Computed values

| Crystal | System | Method | Remark | Result |
|---|---|---|---|---|
| TiCpNCl2 adsorbed on N/Ti-terminated TiN(100) | - | RPBE//rev-vdW-DF2 | the same calculation in rev-vdW-DF2 missed its lab check | formation energy (against Ti(s), CH4(g), HCl(g), NH3(g) and H2(g)) 2.37 eV |
| CH$_{2}$N(CH$_{2}$)NH$_{2}$/Cu(111) adsorption system | - | r2SCAN+rVV10//rev-vdW-DF2 | the same calculation in rev-vdW-DF2 missed its lab check | formation energy (against CH4(g), NH3(g) and H2(g)) 4.13 eV |
| Si vacancy near the interface of HfO2/SiO2 on Si0.75Ge0.25(001) strained to Si | 1.7 Å into the Si0.75Ge0.25 from interface 1, the upper (001) face of Si0.75Ge0.25 against SiO2, at a site bonded to 1 Ge + 3 Si, Fermi level at the VBM of Si0.75Ge0.25, against Si | r2SCAN meta-GGA | one site in one model; not checked against measurements | formation energy (charge +1) 3.66 eV |
| SiF$_{2}$I on the Si-terminated (110) surface of Mo$_{5}$Si$_{3}$ | - | optB88-vdW//rev-vdW-DF2 | the same calculation in rev-vdW-DF2 missed its lab check | formation energy (against HF(g), SiH4(g), HI(g) and H2(g)) -4.39 eV |
| CN adsorbed on Si-terminated t-MoSi$_{2}$(112) | - | r2SCAN+rVV10//rev-vdW-DF2 | the same calculation in rev-vdW-DF2 missed its lab check | formation energy (against CH4(g), NH3(g) and H2(g)) 2.59 eV |
| interstitial chlorine in amorphous InGaZnO$_{4}$ | at a site where it rests at charge -1 as a chloride ion, with Cl bonded to Ga at 2.59 Å, Zn at 2.60 Å, In at 2.65 Å, In at 2.86 Å, Fermi level at the conduction band minimum, against ½Cl2 | HSE06 hybrid DFT | a learned potential made the glass; not checked against measurements; one site in one model | formation energy (charge -1) 0.45 eV |
| N_O in a-In$_{2}$O$_{3}$ | at an O site originally bonded to In at 2.06 Å, In at 2.08 Å, In at 2.19 Å, In at 2.24 Å, Fermi level at the conduction band minimum, against ½N2 and ½O2 | HSE06 hybrid DFT | a learned potential made the glass; not checked against measurements, and a related check on crystals missed; one site in one model | formation energy (charge +1) 5.49 eV; formation energy (charge -1) 4.45 eV |
| Mo(N(CH3)2)(NH) adsorbed on Mo/N-terminated β-Mo2N(001) | - | RPBE//rev-vdW-DF2 | the same calculation in rev-vdW-DF2 missed its lab check | formation energy (against Mo(s), CH4(g), NH3(g) and H2(g)) 2.49 eV |
| Ru(chd)(CO)2 adsorbed on Ru(10-11) | chd: 1,3-cyclohexadiene | optB88-vdW//rev-vdW-DF2 | the same calculation in rev-vdW-DF2 missed its lab check; some starts fell apart, so it may be short-lived | formation energy (against Ru(s), CH4(g), H2O(g) and H2(g)) 6.38 eV |
| substitutional F on the O site in amorphous In-Zn-O (In:Zn = 1:5) | at an O site originally bonded to Zn at 1.98 Å, Zn at 2.01 Å, In at 2.16 Å, In at 2.23 Å, Fermi level at the conduction band minimum, against ½F2 and ½O2 | HISS | a learned potential made the glass; not checked against measurements; one site in one model | formation energy (charge +1) -0.69 eV |
| Ti(N(CH3)2)Cl2 adsorbed on Si/Ti-terminated C54-TiSi2(131) (axes a < b < c) | - | optB88-vdW//rev-vdW-DF2 | the same calculation in rev-vdW-DF2 missed its lab check | formation energy (against Ti(s), CH4(g), NH3(g), HCl(g) and H2(g)) -5.03 eV |
| F on O's site in amorphous In-Ga oxide (In:Ga = 3:1) | at an O site originally bonded to Ga at 1.84 Å, Ga at 1.98 Å, In at 2.24 Å, In at 2.43 Å, Fermi level at the conduction band minimum, against ½F2 and ½O2 | DD-PBE0 | a learned potential made the glass; not checked against measurements; one site in one model | formation energy (charge +1) -0.67 eV; formation energy (charge -1) 1.47 eV |